Simulation summary

At the rev-vdW-DF2 level, splitting of IrCl(CO)$_2$* into co-products IrCl(CO)* and CO* on the (111) face of iridium shows a d$_{TS}$(Ir-C), breaking bond of 3.17 angstrom, a modulus of the imaginary harmonic frequency of the transition structure on a rigid slab of 123 1/cm, a net Bader charge on the adsorbate in the activated complex of -0.28 e and a ZPE difference between transition state and initial state of -0.02 eV. According to rev-vdW-DF2, the surface step Ir(CH$_2$CHCH$_2$)(ads) → Ir(ads) + CH$_2$CHCH$_2$(ads) on IrAl(110) with mixed Al/Ir termination (remark: DFT didn't follow the whole path) has a d$_{TS}$(Ir-C), breaking bond of 3.07 angstrom, a modulus of the imaginary harmonic frequency of the transition structure on a rigid slab of 93 1/cm, a net Bader charge on the adsorbate in the activated complex of -1.40 e and a ZPE difference between transition state and initial state of -0.08 eV.